{"compound": "molybdenum mononitride (MoN)", "space_group": "P63/mmc, #194", "system": "carbon incorporated on the nitrogen sublattice, 1 in 16", "method": "GGA-PBEsol", "substitution energy [eV]": 0.5}
{"compound": "NaBiZr2O6", "space_group": "C2/m", "method": "GGA-PBE", "mean electronic relative permittivity": 4.123, "long-wavelength refractive index (mean over directions)": 2.030}
{"compound": "BaSnS2", "space_group": "P21/c", "system": "(010) surface, 12.1 Å film", "method": "r²SCAN", "ionization energy [eV]": 4.0}
{"compound": "Zr2N", "space_group": "P42/mnm, #136", "system": "oxygen incorporated on the nitrogen sublattice, 25% O", "method": "LDA+SOC", "density of states within about 0.4 eV of the Fermi level [states/eV per atom]": 0.518}
{"compound": "SnSb2S2Te2", "space_group": "R3m", "method": "optB88-vdW", "elastic constant C44 [GPa]": 20.41, "Poisson's ratio (Hill average)": 0.266}
{"compound": "Sn3Si3Ge10", "space_group": "Imm2, #44", "system": "neutral hydrogen in an interstitial position, 32-atom cell", "method": "PW91", "computed gap between filled and empty levels [eV]": 0.000}
{"compound": "NiFe", "space_group": "C2/m, #12", "system": "(100) slab, 8.3 Å film", "method": "r²SCAN", "density of states within about 0.2 eV of the Fermi level [states/eV per atom]": 0.934, "spin polarisation near the Fermi level [%]": -65.69, "largest spin moment on one atom [μB]": 3.100}
{"compound": "SiGeO4", "space_group": "P21", "system": "(100) surface, 4.4 Å film", "method": "r²SCAN+D3(BJ)", "remark": "doubtful: it includes the strain energy of another functional's geometry", "surface energy [J/m²]": 0.6}
{"compound": "HfWO4", "space_group": "Cmmm, #65", "system": "(010) slab, 3.5 Å film", "method": "GGA-PBEsol", "surface energy [J/m²]": 1.2}
{"compound": "strontium subnitride (Sr2N)", "space_group": "R-3m, #166", "system": "(11-20) slab, 7.6 Å film", "method": "GGA-PBEsol", "mean distance to the nearest neighbour [Å]": 2.357, "distance between the film's outermost nuclei [Å]": 5.849, "shortest distance between two atoms [Å]": 2.321}
{"compound": "SnGeSi6O16", "space_group": "C2, #5", "method": "BLYP", "electron effective mass [electron masses]": 0.88}
{"compound": "SiGe7", "space_group": "Cmm2", "system": "under -1% of biaxial strain in the (110) plane", "method": "GGA-PBEsol", "computed gap between filled and empty levels [eV]": 0.094}
{"compound": "MgAl2", "space_group": "Cmcm, #63", "method": "LDA", "density of states within about 0.2 eV of the Fermi level [states/eV per atom]": 0.413}
{"compound": "MgGeO3", "space_group": "C2/m", "system": "(100) surface, 5.3 Å film", "method": "LDA", "remark": "doubtful: it includes the strain energy of another functional's geometry", "surface energy [J/m²]": 1.1}
{"compound": "ω-zirconium", "space_group": "P6/mmm, #191", "system": "(0001) slab, 11.5 Å film", "method": "GGA-PBE", "density of states within about 0.2 eV of the Fermi level [states/eV per atom]": 1.232}
{"compound": "Co2Ni2SiGe", "space_group": "Pm, #6", "system": "neutral nickel vacancy (next to 5 Co, 3 Ge, 3 Ni and 2 Si), 24-atom cell, from the pure elements", "method": "MACE-MPA-0 (machine-learned potential)", "formation energy [eV]": 1.2}